Simulation summary

hexagonal Sc2HfB6 in P6/mmm, no. 191, neutral boron-site vacancy, 27-atom supercell / HISS / DOS near E_F (about ±0.4 eV): 0.235 states/eV per atom
hexagonal YCu3Ga2 in P63/mmc, no. 194, silicon substitutional on gallium, 1 of 12 replaced / LDA / DOS near E_F (about ±0.4 eV): 0.423 states/eV per atom